Calculated properties

- Ni6GaAl in P4/mmm, +3% biaxial strain in the (001) plane, other dimensions held: GGA-PBEsol magnetic moment 0.2 μB per atom
- Fe3Co2Ni in P4/mmm, -3.6% biaxial strain in the (001) plane: r²SCAN magnetic moment 2.2 μB per atom
- VTiNbO6 in #8, (001)-plane biaxial strain: +3%, cell clamped out of plane: r²SCAN magnetic moment 0.2 μB per atom
- Cu2CdSnO4 in #164, under 5 GPa: HSE magnetic moment 0.1 μB per atom